At the transition-state theory on r2SCAN+rVV10 level, the reaction C3H9OSi* + H* → C3H10OSi at a full inhibitor layer of (diethylamino)trimethylsilane (bound by SiMe3(NEt2) + H* → SiC3H9* + C4H11N; 2.7 per nm²) on amorphous Al2O3 film surface with an areal OH density of 7.2/nm² (cell footprint 1.11 nm²) (remark: this method missed its lab check on layers' densities and losses; one patch of a glass that a learned potential made; the slab has a lower form) shows a base-10 logarithm of the per-site net rate in s⁻¹ at 150 °C, assuming no competing reactions of 3.2, a base-10 logarithm of the per-site net rate in s⁻¹ at 250 °C, assuming no competing reactions of 6.2, a base-10 logarithm of the per-site net rate in s⁻¹ at 350 °C, assuming no competing reactions of 8.2 and a base-10 logarithm of the per-site net rate in s⁻¹ at 450 °C, assuming no competing reactions of 9.6.
According to transition-state theory on rev-vdW-DF2//r2SCAN+rVV10, the reaction O-H* + AlEt3 → O-AlEt2* + C2H6 (AlEt3 = triethylaluminium) on amorphous SiO2 film surface with an areal OH density of 4.1/nm² (in-plane cell area 1.45 nm², pressure of the gas 10 Pa) (remark: this method missed its lab check on sticking probabilities; one patch of a glass that a learned potential made; the slab has a lower form) has a base-10 logarithm of the per-site net rate in s⁻¹ at 150 °C, assuming no competing reactions of 4.4, a base-10 logarithm of the per-site net rate in s⁻¹ at 250 °C, assuming no competing reactions of 4.3, a base-10 logarithm of the per-site net rate in s⁻¹ at 350 °C, assuming no competing reactions of 4.2 and a base-10 logarithm of the per-site net rate in s⁻¹ at 450 °C, assuming no competing reactions of 3.7.
At the transition-state theory on optB88-vdW//r2SCAN+rVV10 level, the reaction O-[C3H9Si]* + Hf(NMe2)4 → O-Hf(NMe2)3* + [C3H9Si]NMe2 (Hf(NMe2)4 = tetrakis(dimethylamido)hafnium) at a full inhibitor layer of (diethylamino)trimethylsilane (bound by SiMe3(NEt2) + H* → SiC3H9* + C4H11N; 2.5 per nm²), less one molecule per cell, on amorphous HfO2 with 6.7 OH per nm² (1.19 nm² cell, gas at 10 Pa) (remark: not checked against measurements; an unconfirmed saddle; one patch of a glass that a learned potential made; other bonds change too; with estimated vibrations) shows a base-10 logarithm of the per-site net rate in s⁻¹ at 150 °C, assuming no competing reactions of -11.7, a base-10 logarithm of the per-site net rate in s⁻¹ at 250 °C, assuming no competing reactions of -10.8 and a base-10 logarithm of the per-site net rate in s⁻¹ at 350 °C, assuming no competing reactions of -10.3.
At the transition-state theory on HSE06-D3(BJ)//r2SCAN+rVV10 level, the reaction RuO4 → RuO4(H)* (in which the surface's Si-H bond parts, with what it took from the surface in brackets) on β-Si3N4(0001) with a mixed termination of Si-H at 6.0 nm⁻² and NH at 6.0 nm⁻² (in-plane cell area 1.50 nm², pressure of the gas 10 Pa) (remark: r2SCAN+rVV10 missed its lab check on sticking probabilities; an electron probably moves on adsorption; the path was followed in a higher electronic state; with estimated vibrations) shows a base-10 logarithm of the per-site net rate in s⁻¹ at 150 °C, assuming no competing reactions of 3.2, a base-10 logarithm of the per-site net rate in s⁻¹ at 250 °C, assuming no competing reactions of 2.8, a base-10 logarithm of the per-site net rate in s⁻¹ at 350 °C, assuming no competing reactions of 2.6 and a base-10 logarithm of the per-site net rate in s⁻¹ at 450 °C, assuming no competing reactions of 2.5.
At the transition-state theory on optB88-vdW//r2SCAN+rVV10 level, the reaction Hf(NMe2)4 → Hf(NMe2)3* + NMe2* (Hf(NMe2)4 = tetrakis(dimethylamido)hafnium) at a full inhibitor layer of diethyl sulfide (bound by Et2S → C2H5S* + C2H5*; 2.5 per nm²) on bare Ru(0001) surface (in-plane cell area 1.57 nm², pressure of the gas 10 Pa) (remark: not checked against measurements; a product has no bond to the surface, and might desorb; an unconfirmed saddle; includes a rearrangement of the surface; the inhibitors move aside, over an unknown barrier; the product can fall back, so it assumes a further step that takes 1 s; with estimated vibrations) shows a base-10 logarithm of the per-site net rate in s⁻¹ at 150 °C, assuming no competing reactions of -16.1, a base-10 logarithm of the per-site net rate in s⁻¹ at 250 °C, assuming no competing reactions of -16.9 and a base-10 logarithm of the per-site net rate in s⁻¹ at 350 °C, assuming no competing reactions of -17.4.
At the transition-state theory on r2SCAN+rVV10 level, the reaction Hf(NMe2)4 → C8H23HfN4* + H* (by C-H scission; Hf(NMe2)4 = tetrakis(dimethylamido)hafnium) at a full inhibitor layer of butylphosphonic acid (bound by BuPO3H2 → PC4H10O3* + ½ H2; 5.4 per nm²) on bare W(110) (1.48 nm² cell, gas at 10 Pa) (remark: not checked against measurements; a structure isn't fully relaxed; from a constrained structure, not a true saddle; the final products' energy is unknown; with estimated vibrations) shows a base-10 logarithm of the per-site net rate in s⁻¹ at 150 °C, assuming no competing reactions of -95.0, a base-10 logarithm of the per-site net rate in s⁻¹ at 250 °C, assuming no competing reactions of -78.2 and a base-10 logarithm of the per-site net rate in s⁻¹ at 350 °C, assuming no competing reactions of -66.7.